## Ru4TaY3 in No. 123
r²SCAN results
absorptive part of the interband relative permittivity at 0.5 eV: 47
absorptive part of the interband relative permittivity at 0.75 eV: 30
absorptive part of the interband relative permittivity at 1 eV: 26
absorptive part of the interband relative permittivity at 1.25 eV: 27
absorptive part of the interband relative permittivity at 1.5 eV: 23
absorptive part of the interband relative permittivity at 2 eV: 15

## BiMn2O5 in Pbam
r2SCAN+U shifted to the HSE06 gap results
refractive index n (λ → ∞): 2.53
high-frequency dielectric constant ε_∞: 6.39
n at 589 nm: 2.73
zero-frequency electronic birefringence Δn(0): 0.154
birefringence at 589 nm: 0.189
optical absorption edge at 1 μm⁻¹ (direct transitions only): 2.73 eV

## La2Cu2O2TeSe in P4mm
r2SCAN shifted to the HSE06 gap results
refractive index n (λ → ∞): 2.66
high-frequency dielectric constant ε_∞: 7.07
n at 589 nm: 2.89
zero-frequency electronic birefringence Δn(0): 0.082
birefringence at 589 nm: 0.137
optical absorption edge at 1 μm⁻¹ (direct transitions only): 2.50 eV

## In6Ba8O17 in No. 12
r²SCAN results
electron effective mass m*: 0.43 m₀

## Ru3Tb2Ge5 in No. 72
r²SCAN results
modulus of elasticity in shear: 77.6 GPa
Young modulus: 198 GPa
Poisson ratio: 0.28
mass density: 9.32 g/cm^3
bulk modulus: 148 GPa
A^U: 0.13

## ZrPt2O6 in No. 162
r²SCAN results
shortest Pt–O distance: 2.01 Å
shortest Zr–O distance: 2.12 Å

## ZrBaTe3 in No. 62
r2SCAN+rVV10 results
ΔE_hull: 0.0 meV/atom
E_coh: 4.63 eV per atom
mass density: 6.06 g/cm^3
spin-orbit-corrected formation energy per atom: -1.475 eV per atom

## WInLaO6 in No. 163
r²SCAN results
K/μ: 2.78
longitudinal sound velocity: 5.36 km/s
transverse elastic wave velocity v_t: 2.64 km/s
mean sound speed: 2.97 km/s
Θ_D: 364 K
minimum phonon thermal conductivity: 1.0 W/m-K

## TcAgTlBr6 in No. 149
r2SCAN+rVV10 results
barycentre of the filled part of the Tc 4d band referenced to the valence band edge E_v: -3.35 eV
electron occupation of the 4p subshell per bromine atom: 5.3
barycentre of the filled part of the Br 4p band referenced to the valence band edge E_v: -2.61 eV

## DyPt4In4 in P63/mmc
r²SCAN results
mean Dy Bader volume: 15.5 Å^3
mean Pt Bader volume: 23.1 Å^3
mean In Bader volume: 18.2 Å^3

## BiAgGe2O6 in No. 15
r²SCAN results
mean Ag Bader volume: 19.4 Å^3
mean Bi Bader volume: 17.5 Å^3
mean Ge Bader volume: 8.1 Å^3
mean O Bader volume: 15.1 Å^3

## V3Rb2CsF12 in No. 2
r2SCAN+U shifted to the HSE06 gap results
refractive index at 589 nm at 10° to the c axis: 1.49
RI at 589 nm (vibration direction 21° from b): 1.50
refractive index (589 nm, nearly ⊥ bc plane): 1.53

## Fe4Al in I4/m
r²SCAN results
remark: elastically unstable
11 component of the elastic stiffness tensor in Voigt notation: 204 GPa
12 component of the elastic stiffness tensor in Voigt notation: 148 GPa
13 component of the elastic stiffness tensor in Voigt notation: 104 GPa
33 component of the elastic stiffness tensor in Voigt notation: 233 GPa
44 component of the elastic stiffness tensor in Voigt notation: 70.0 GPa
66 component of the elastic stiffness tensor in Voigt notation: 93.5 GPa

## Ho9CSb5O4 in No. 85
r²SCAN results
Ho 5d partial density of states at the Fermi level per eV per Ho atom: 0.061
C 2p partial density of states at the Fermi level per eV per C atom: 0.31
Sb 5s partial density of states at the Fermi level per eV per Sb atom: 0.001
Sb 5p partial density of states at the Fermi level per eV per Sb atom: 0.096
O 2p partial density of states at the Fermi level per eV per O atom: 0.013

## NaZnSc(SO4)3 in R3c
HSE results
calculated smallest direct band-gap energy E_g,dir: 6.46 eV
calculated band gap in the presence of spin-orbit coupling: 6.46 eV

## ScMg3Pd6 in P21/m
r²SCAN results
ΔE_f: -0.74 eV per atom

## BiY3S6 in No. 11
r²SCAN results
conduction-band density-of-states effective mass: 2.3 m₀
effective density of states in the conduction band at room temperature: 8.7e+19 cm⁻³
energy offset of the second conduction band from the first: 0.13 eV
m_h*: 1.7 m₀
density-of-states mass m_d* for holes: 2.1 m₀
effective DOS N_v (T = 300 K): 7.5e+19 cm⁻³

## IrLaF6 in No. 163
r²SCAN results
lanthanum electric field gradient (V_zz): -3.74 ×10²¹ V/m²
asymmetry parameter η of the La EFG tensor: 0.00
La NQCC (absolute value): 18.6 MHz
frequency of the uppermost La NQR line: 3.99 MHz
fluorine electric field gradient (V_zz): 14.3 ×10²¹ V/m²
asymmetry parameter η of the F EFG tensor: 0.09

## Zr2YAs3 in No. 71
r²SCAN results
remark: metallic, and in good metals electrons carry most of the heat
K/μ: 1.69
longitudinal sound velocity: 5.55 km/s
transverse elastic wave velocity v_t: 3.19 km/s
mean sound speed: 3.55 km/s
Θ_D: 379 K
minimum phonon thermal conductivity: 0.86 W/m-K

## MoWScO6 in No. 163
r2SCAN+U shifted to the HSE06 gap results
calculated energy difference ΔE (absorption onset minus band gap): 0.11 eV
optical absorption edge at 10 μm⁻¹ (direct transitions only): 2.47 eV
direct-transition absorption coefficient α(589 nm): 0.00 per μm
η_max of an ideal 0.5 μm thick solar cell (direct transitions only): 16.7 %

## Ca2ZnIn3 in Pmm2
r²SCAN results
bulk modulus: 44 GPa

## Ca6Ge2O in Fm-3m
r²SCAN results
conduction-band density-of-states effective mass: 0.40 m₀
effective density of states in the conduction band at room temperature: 6.4e+18 cm⁻³
energy offset of the second conduction band from the first: 0.00 eV
m_h*: 1.6 m₀
density-of-states mass m_d* for holes: 6.1 m₀
effective DOS N_v (T = 300 K): 3.8e+20 cm⁻³

## Ga2CuLu in No. 63
r²SCAN results
electron occupation of the 4s subshell per gallium atom: 1.1
gallium 4s band centre (filled states only, Fermi level at zero): -7.05 eV
electron occupation of the 4p subshell per gallium atom: 2.4
gallium 4p band centre (filled states only, Fermi level at zero): -3.46 eV

## Pd5Mg2Sc in No. 139
r²SCAN results
electron occupation of the 3d subshell per scandium atom: 1.7
scandium 3d band centre (filled states only, Fermi level at zero): -2.73 eV
electron occupation of the 4d subshell per palladium atom: 9.5
palladium 4d band centre (filled states only, Fermi level at zero): -3.02 eV